Calculations on near-interface O interstitial in the m-HfO₂(001)/a-SiO₂ stack (0.3 Å into the monoclinic HfO2 from interface 2, bonded to 2 Si at charge +2, bonded to 2 Si at charge -2) with HISS (remark: one site in one model; the defect moves or rebonds away from this site; its depth differs with its charge; the same calculation in HSE06 missed its lab check) yield an E(+2/+1) − Ev, m-HfO₂ of 1.59 eV and an E(+1/0) − Ev, m-HfO₂ of 1.98 eV.